First-principles data

Calculations on hexagonal La2Ni4Zn3Ge3 (P6/mmm) with PBEsol yield a near-Fermi-level density of states (DOS, window half-width ≈ 0.4 eV) of 0.542 states/eV per atom.
With revPBE, we obtain for orthorhombic MnFe3Ni3Co (Pmm2) (at 9 GPa) a near-Fermi-level density of states (DOS, window half-width ≈ 0.4 eV) of 1.195 states/eV per atom, a DOS spin polarization near EF of -24.72 % and a maximum site-projected spin moment of 2.825 μB.
With MACE-MPA-0 (machine-learned potential), we obtain for hexagonal Ca3BiPAs2 (P-6m2) a heat of formation of -0.55 eV/atom.
With PBE+D3(BJ), we obtain for a two-dimensional crystal of As2S3 (+2% uniaxial strain in its plane, at right angles to a shortest lattice vector, other dimensions held) an electron affinity χ of 3.43 eV.